## one H2 molecule on free-standing graphene with a divacancy whose 4 rim atoms are replaced by O
RPBE-D3(0) on r2SCAN+rVV10 geometries results
remark: r2SCAN+rVV10 missed its lab check on the few such cases measured; partly strain, at r2SCAN+rVV10's lattice constant
permeation TS energy (gas-phase reference): 2.18 eV
permeation barrier from the physisorbed state: 2.26 eV

## one HF molecule on free-standing monolayer h-BN with a triangular nine-atom hole (six B and three N) whose 9 rim atoms each carry one H
HSE06-D3(BJ) on r2SCAN+rVV10 geometries results
remark: r2SCAN+rVV10 missed its lab check on the few such cases measured; a lower path may be missing; partly strain, at r2SCAN+rVV10's lattice constant; only a gas that has settled in a well meets a barrier
permeation TS energy (gas-phase reference): -0.113 eV